Simulation summary

formula & symmetry & case & functional & result \\
\hline
TaMo3 & P4/nmm & (1 1 2) face & DFT (r2SCAN) & surface energy 3.29 J/m^2 \\
LuScSbAs & R3m & spin-orbit: if heavy & the Boltzmann equation for a metal (on r2SCAN's electron-phonon coupling, with PBEsol's spin-orbit correction) & phonon-limited electrical resistivity at 300 K (r2SCAN, including any spin-orbit correction) 21.83 uOhm cm; phonon-limited resistivity at 300 K along the most conductive direction (r2SCAN, with any spin-orbit correction) 21.26 uOhm cm; resistivity anisotropy ρ_max/ρ_min (r2SCAN, with any spin-orbit correction) 1.09; conduction-electron mean free path at 300 K calculated with r2SCAN plus any correction for spin-orbit interaction 23.2 nm; electron momentum relaxation time at 300 K (Drude model) 33.8 fs; r2SCAN square-wire resistivity ρ (w = 8 nm, T = 300 K, any SOC correction included) 80.6 uOhm cm \\
copper chromium disulfide & P2_1/m & - & r2SCAN+rVV10 & bulk modulus 78 GPa \\
SrPtH3 & C2/c & (1 1 -2) face & r2SCAN+rVV10 & surface energy 0.65 J/m^2 \\
Hg3CdBr8 & R-3m & wavelength: 355, thickness: 2000, diameter: 50, bias: 3, gap: HSE06, bands: semilocal & AMSET (on r2SCAN's bands) & electron mobility in the photodiode 30.1 cm²/(V s); hole drift mobility in the photodiode 2.1 cm²/(V s) \\
La2YMg2 & I4/mmm & (0 0 1) face & DFT (r2SCAN) & E_vac − E_F 2.79 eV \\
Ba3CaAlO4(AsO4) & Pc & - & DFT (r2SCAN) & heat of formation -2.83 eV atom⁻¹ \\
KBeH3 & P63/mmc & - & DFT (r2SCAN) & heat of formation -0.23 eV atom⁻¹ \\